Calculated properties

amorphous InGaZnO4, O atom (neighbours Ga at 1.88 Å (which has 4 O), Zn at 2.04 Å (4 O), Zn at 2.04 Å (5 O), In at 2.14 Å (5 O)), defect-free, quenched sample 6, 1 eV broadening, energy scale calibrated to ZnO's measured peak by r2SCAN with a full core hole (remark: not checked against measurements; a learned potential made the glass) -> X-ray absorption cross-section σ at O K-edge peak 1 of 3 1.15 Mb, σ_abs at O K-edge peak 2 of 3 0.89 Mb, σ_peak (O K-edge XAS, peak 3 of 3) 0.36 Mb